| compound | symmetry | theory | result |
|---|---|---|---|
| ZrRhAuZn | I-4m2, #119 | r2SCAN | imaginary dielectric function ε2 (interband only) at 0.5 eV 53; imaginary dielectric function ε2 (interband only) at 0.75 eV 37; imaginary dielectric function ε2 (interband only) at 1 eV 32; imaginary dielectric function ε2 (interband only) at 1.25 eV 30; imaginary dielectric function ε2 (interband only) at 1.5 eV 28; imaginary dielectric function ε2 (interband only) at 2 eV 28 |
| Pd5Pt | Cmmm, #65 | r2SCAN | imaginary dielectric function ε2 (interband only) at 0.5 eV 78; imaginary dielectric function ε2 (interband only) at 0.75 eV 56; imaginary dielectric function ε2 (interband only) at 1 eV 44; imaginary dielectric function ε2 (interband only) at 1.25 eV 36; imaginary dielectric function ε2 (interband only) at 1.5 eV 30; imaginary dielectric function ε2 (interband only) at 2 eV 18 |
| MoTe2 | C2/m | r2SCAN+rVV10 | imaginary dielectric function ε2 (interband only) at 0.5 eV 12; imaginary dielectric function ε2 (interband only) at 0.75 eV 11; imaginary dielectric function ε2 (interband only) at 1 eV 10; imaginary dielectric function ε2 (interband only) at 1.25 eV 9.6; imaginary dielectric function ε2 (interband only) at 1.5 eV 8.0; imaginary dielectric function ε2 (interband only) at 2 eV 9.8 |
| cubic Pb2Sb2O7 | - | r2SCAN | imaginary dielectric function ε2 (interband only) at 3 eV 0.61; imaginary dielectric function ε2 (interband only) at 5 eV 2.6 |
| BaPd5Ge3 | Cmcm, #63 | r2SCAN | imaginary dielectric function ε2 (interband only) at 0.5 eV 59; imaginary dielectric function ε2 (interband only) at 0.75 eV 55; imaginary dielectric function ε2 (interband only) at 1 eV 35; imaginary dielectric function ε2 (interband only) at 1.25 eV 31; imaginary dielectric function ε2 (interband only) at 1.5 eV 24; imaginary dielectric function ε2 (interband only) at 2 eV 16 |
| Sr2Cu7 | R-3m, #166 | r2SCAN | imaginary dielectric function ε2 (interband only) at 0.5 eV 141; imaginary dielectric function ε2 (interband only) at 0.75 eV 76; imaginary dielectric function ε2 (interband only) at 1 eV 40; imaginary dielectric function ε2 (interband only) at 1.25 eV 22; imaginary dielectric function ε2 (interband only) at 1.5 eV 14; imaginary dielectric function ε2 (interband only) at 2 eV 8.5 |
| InSn2Sb | I-42d, #122 | r2SCAN+rVV10 | imaginary dielectric function ε2 (interband only) at 3 eV 17; imaginary dielectric function ε2 (interband only) at 5 eV 6.9 |
| HoMo6S8 | R-3, #148 | r2SCAN | imaginary dielectric function ε2 (interband only) at 0.5 eV 7.7; imaginary dielectric function ε2 (interband only) at 0.75 eV 3.1; imaginary dielectric function ε2 (interband only) at 1 eV 2.1; imaginary dielectric function ε2 (interband only) at 1.25 eV 1.7; imaginary dielectric function ε2 (interband only) at 1.5 eV 4.5; imaginary dielectric function ε2 (interband only) at 2 eV 15 |
| NbFeNi2 | I4/mmm, #139 | r2SCAN | imaginary dielectric function ε2 (interband only) at 0.5 eV 39; imaginary dielectric function ε2 (interband only) at 0.75 eV 37; imaginary dielectric function ε2 (interband only) at 1 eV 28; imaginary dielectric function ε2 (interband only) at 1.25 eV 30; imaginary dielectric function ε2 (interband only) at 1.5 eV 31; imaginary dielectric function ε2 (interband only) at 2 eV 29 |
| SnSbSe4 | C2/m | r2SCAN+rVV10 | imaginary dielectric function ε2 (interband only) at 3 eV 8.4; imaginary dielectric function ε2 (interband only) at 5 eV 13 |
| YRuB2 | Pnma, #62 | r2SCAN | imaginary dielectric function ε2 (interband only) at 3 eV 15; imaginary dielectric function ε2 (interband only) at 5 eV 9.5 |
| HfPd5In2 | I4/mmm, #139 | r2SCAN | imaginary dielectric function ε2 (interband only) at 0.5 eV 21; imaginary dielectric function ε2 (interband only) at 0.75 eV 24; imaginary dielectric function ε2 (interband only) at 1 eV 27; imaginary dielectric function ε2 (interband only) at 1.25 eV 29; imaginary dielectric function ε2 (interband only) at 1.5 eV 19; imaginary dielectric function ε2 (interband only) at 2 eV 24 |
| Ba2CeFeO6 | Fm-3m, #225 | r2SCAN+U | imaginary dielectric function ε2 (interband only) at 3 eV 3.3; imaginary dielectric function ε2 (interband only) at 5 eV 2.1 |
| Zr5Pb3P | P6_3/mcm, #193 | r2SCAN | imaginary dielectric function ε2 (interband only) at 0.5 eV 37; imaginary dielectric function ε2 (interband only) at 0.75 eV 33; imaginary dielectric function ε2 (interband only) at 1 eV 28; imaginary dielectric function ε2 (interband only) at 1.25 eV 20; imaginary dielectric function ε2 (interband only) at 1.5 eV 23; imaginary dielectric function ε2 (interband only) at 2 eV 21 |
| Ba3Mg7Ge4 | C2/m, #12 | r2SCAN | imaginary dielectric function ε2 (interband only) at 0.5 eV 22; imaginary dielectric function ε2 (interband only) at 0.75 eV 21; imaginary dielectric function ε2 (interband only) at 1 eV 21; imaginary dielectric function ε2 (interband only) at 1.25 eV 23; imaginary dielectric function ε2 (interband only) at 1.5 eV 21; imaginary dielectric function ε2 (interband only) at 2 eV 19 |
| SrSbAs | Cm, #8 | r2SCAN+rVV10 | imaginary dielectric function ε2 (interband only) at 0.5 eV 9.5; imaginary dielectric function ε2 (interband only) at 0.75 eV 11; imaginary dielectric function ε2 (interband only) at 1 eV 9.7; imaginary dielectric function ε2 (interband only) at 1.25 eV 8.6; imaginary dielectric function ε2 (interband only) at 1.5 eV 11; imaginary dielectric function ε2 (interband only) at 2 eV 11 |
| RuRh2IrGa4 | R-3m | r2SCAN | imaginary dielectric function ε2 (interband only) at 3 eV 11; imaginary dielectric function ε2 (interband only) at 5 eV 5.3 |
| Mn2Pd3Pt | Cmmm, #65 | r2SCAN | imaginary dielectric function ε2 (interband only) at 0.5 eV 53; imaginary dielectric function ε2 (interband only) at 0.75 eV 35; imaginary dielectric function ε2 (interband only) at 1 eV 38; imaginary dielectric function ε2 (interband only) at 1.25 eV 30; imaginary dielectric function ε2 (interband only) at 1.5 eV 27; imaginary dielectric function ε2 (interband only) at 2 eV 27 |
| BaLaZn4 | Imm2 | r2SCAN | imaginary dielectric function ε2 (interband only) at 3 eV 7.0; imaginary dielectric function ε2 (interband only) at 5 eV 6.3 |
| AgMn4S8 | F-43m | r2SCAN | imaginary dielectric function ε2 (interband only) at 0.5 eV 5.7; imaginary dielectric function ε2 (interband only) at 0.75 eV 8.9; imaginary dielectric function ε2 (interband only) at 1 eV 14; imaginary dielectric function ε2 (interband only) at 1.25 eV 12; imaginary dielectric function ε2 (interband only) at 1.5 eV 14; imaginary dielectric function ε2 (interband only) at 2 eV 9.9 |
| PtAl6Si2 | P-62m | r2SCAN | imaginary dielectric function ε2 (interband only) at 3 eV 26; imaginary dielectric function ε2 (interband only) at 5 eV 5.6 |
| ThCuAsO | P4/nmm, #129 | r2SCAN | imaginary dielectric function ε2 (interband only) at 3 eV 18; imaginary dielectric function ε2 (interband only) at 5 eV 8.8 |
| LaEuRu4Si4 | P4/mmm, #123 | r2SCAN | imaginary dielectric function ε2 (interband only) at 0.5 eV 45; imaginary dielectric function ε2 (interband only) at 0.75 eV 23; imaginary dielectric function ε2 (interband only) at 1 eV 28; imaginary dielectric function ε2 (interband only) at 1.25 eV 15; imaginary dielectric function ε2 (interband only) at 1.5 eV 12; imaginary dielectric function ε2 (interband only) at 2 eV 16 |
| VCoPdPt | I-4m2, #119 | r2SCAN | imaginary dielectric function ε2 (interband only) at 0.5 eV 51; imaginary dielectric function ε2 (interband only) at 0.75 eV 58; imaginary dielectric function ε2 (interband only) at 1 eV 52; imaginary dielectric function ε2 (interband only) at 1.25 eV 54; imaginary dielectric function ε2 (interband only) at 1.5 eV 48; imaginary dielectric function ε2 (interband only) at 2 eV 32 |